The (100) surface of Ba3AgN (Pm-3m) was studied in DFT (PBEsol) (remark: perhaps lowered by a distortion), where its surface energy equals 0.3 J/m2.
AgGa15As15I (P3m1) was studied in r2SCANh, where its net moment equals 0.0 μB/atom.
MnP-type palladium monosilicide was studied in r2SCAN+rVV10, where its shear modulus equals 69 GPa and its Young's modulus equals 182 GPa.
TlLa3O6 (R-3) was studied in HSEsol, where its energy of formation equals -2.9 eV/atom.
Cs2ZnSnS4 (Fddd, orthorhombic) was studied in r2SCAN+rVV10, where its energy of formation equals -1.1 eV/atom.
Within hybrid DFT (HSE06), Sr3GeSe4 (I-43m, cubic) is found to have a calculated band gap of 3.0 eV.
Hf15Ti7RuWO48 (Cmm2, orthorhombic) was studied in r2SCANh, where its net moment equals 0.0 μB/atom.
Within hybrid DFT (HSE06), Ba4Sr4Ca4H5F19 (P-42m) is found to have a net moment of 0.0 μB/atom.